Computed values

unsupported 5-cation-layer HfO2 (110) slab cleaved from the monoclinic P21/c phase, without adsorbed species | r2SCAN+rVV10 (remark: not checked against measurements) | cation layer 1–2 spacing (numbering from the higher-E_vac side) 1.862 Å | cation layer 2–3 spacing (numbering from the higher-E_vac side) 1.587 Å | cation layer 3–4 spacing (numbering from the higher-E_vac side) 2.187 Å | cation layer 4–5 spacing (numbering from the higher-E_vac side) 1.295 Å
free-standing Hf0.5Zr0.5O2 slab (parent phase: tetragonal P42/nmc, orientation: (001), cation layers: 6), orientation given for a 3.6 Å × 3.6 Å × 5.2 Å cell, alternating hafnium and zirconium planes, biaxial strain ε = -1.5%, bare surfaces | r2SCAN+rVV10 (remark: not checked against measurements) | interlayer spacing between cation layers 1 and 2 (numbered from the surface, averaged over both faces) 2.659 Å | interlayer spacing between cation layers 2 and 3 (numbered from the surface, averaged over both faces) 2.633 Å | interlayer spacing between cation layers 3 and 4 (numbered from the surface, averaged over both faces) 2.624 Å